With hybrid DFT (HSE06), we obtain for an Al substitutional on La next to interstitial O (Al<sub>La</sub>–O<sub>i</sub>) in hexagonal La<sub>2</sub>O<sub>3</sub> (charge +1, spin 1/2, about C1 symmetry, nucleus: O with 4 La at 2.36 to 2.41 Å and 1 O at 2.71 Å, 2.71 Å from the atom with the most spin) an oxygen-17 hyperfine interaction tensor eigenvalue closest to zero of -0.50 MHz, a ¹⁷O HFC principal value A<sub>ii</sub> (second largest in magnitude) of -0.58 MHz, a ¹⁷O principal hyperfine coupling constant (largest in magnitude) of -18.6 MHz and a core-polarisation term of the isotropic ¹⁷O HFCC of 5.02 MHz.